{"compound": "alpha-Al2O3", "space_group": "R-3c", "system": "La on Al's site next to Zr on Al's site, in its lowest form at each charge", "method": "hybrid DFT (HSE06)", "remark": "the supercell may bias an open shell's anisotropy; not checked against measurements", "transition level above the valence band top at a hydrostatic volume change of -1.5% (+1/0) [eV]": 6.199, "transition level above the valence band top at a hydrostatic volume change of +1.5% (+1/0) [eV]": 6.101, "transition level above the valence band top at -2% biaxial strain in the (001) plane (+1/0) [eV]": 6.287, "transition level above the valence band top at +2% biaxial strain in the (001) plane (+1/0) [eV]": 5.786, "transition level above the valence band top at -1% strain under uniaxial stress along [100] in the most favourable orientation (+1/0) [eV]": 6.172, "transition level above the valence band top at +1% strain under uniaxial stress along [100] in the most favourable orientation (+1/0) [eV]": 6.085}
{"compound": "anatase TiO2(001) with a terminal hydroxyl coverage of 4.7 OH/nm²", "system": "reaction O-Ti(OiPr)3* + O → O-Ti(OiPr)2(OCMe2)* + OH (hydrogen abstraction by a radical; following O-H* + Ti(OiPr)4 → O-Ti(OiPr)3* + iPrOH; the grafted Ti is bonded to one O and one OH of the surface), A = 1.28 nm² per surface cell", "method": "rev-vdW-DF2//r²SCAN+rVV10", "remark": "not checked against measurements; its electronic state is in doubt", "reaction energy (from the separated reactants to the separated products) [eV]": -1.74}